| compound | symmetry | case | measured | functional | remark | result |
|---|---|---|---|---|---|---|
| orthorhombic TiNbGe₂ | Cmmm | (100) surface, slab thickness = 5.4 Å | - | DFT-PBEsol | - | surface energy 1.97 J/m² |
| triclinic ordered Si₀.₅Ge₀.₅ | P1 | V_{Ge}⁰ center (site 2 of 5), in the germanium-rich limit, using a cell of 30 atoms | - | DFT-PBEsol | doubtful: a label or description may not fit the structure that was computed | defect formation energy 2.73 eV |
| monoclinic NaLiAl₂O₄ | C2/m | Na_{Li}⁰ center, supercell size: 32 atoms | - | HSE06@PBE | - | computed widest gap near the Fermi level 7.460 eV; computed gap between filled and empty levels 7.460 eV |
| rhombohedral AgP₂BiSe₆ | R3̄ | 2D slab, 3L | - | r2SCAN+rVV10 | - | cleavage energy 0.28 J/m² |
| orthorhombic HfTiN | Cmmm | (100) surface, slab thickness = 10.4 Å | - | DFT-PBEsol | - | surface energy 2.30 J/m² |
| hexagonal TaNbCo₃Ga | P6̄m2 | - | - | DFT-r2SCAN | doubtful: it includes the strain energy of another functional's geometry | energy of formation -0.17 eV per atom |
| monoclinic In₅GaSe₄S₂ | Cm | - | - | SevenNet-l3i5+D3(BJ) (machine-learned potential) | - | volume 27.8 Å³ per atom |
| hexagonal Na₆SbBi | P6̄m2 | (112̄0) surface, slab thickness = 5.4 Å | - | DFT-PBEsol | - | ionization potential 2.92 eV |
| orthorhombic SrLuCuS₃ | Cmcm | V_{Cu}⁰ center, supercell size: 36 atoms | - | DFT-PBEsol | - | mean outward shift of the defect site's first shell of neighbours 0.067 Å; largest shift of a host atom 0.072 Å |
| dhcp cobalt metal | - | - | Co (α, hexagonal, P63/mmc): density 8.85 g/cm³ (293 K) | DFT-PBE | - | lattice constant a 2.496 Å; lattice constant c 8.107 Å; density 8.951 g/cm³; mean distance to the nearest neighbour 2.487 Å; shortest distance between two atoms 2.487 Å |
| monoclinic Ga₃PAsSb | Cm | (010) surface, slab thickness = 8.2 Å | - | PBE+D3(BJ) | - | electron affinity 3.91 eV |
| rhombohedral WSiC₂ | R3m | (112̄0) surface, slab thickness = 4.7 Å | - | DFT-PBE | - | mean distance to the nearest neighbour 1.879 Å; distance between the film's outermost nuclei 3.291 Å; shortest distance between two atoms 1.812 Å |
| tetragonal TiSnO₄ | I4̄m2 | (100) surface, slab thickness = 3.8 Å | - | HSE03 | - | computed band gap 4.15 eV |
| orthorhombic TiPdAlAs | Pmn2₁ | (100) surface, slab thickness = 3.6 Å | - | DFT (LDA) | - | work function 4.42 eV |
| Ga2AlPAs2 | P3m1 | - | - | PET-OMAD-S+D3(BJ) (machine-learned potential) | - | shear modulus (Hill average) 38.65 GPa; Young's modulus (Hill average) 99.05 GPa; elastic constant C11 136.1 GPa; elastic constant C12 49.72 GPa; elastic constant C13 41.16 GPa; elastic constant C33 143.4 GPa |
| trigonal YZrRu₂Cu₂ | P3m1 | - | - | PET-OMat-S (machine-learned potential) | - | energy of formation -0.25 eV per atom |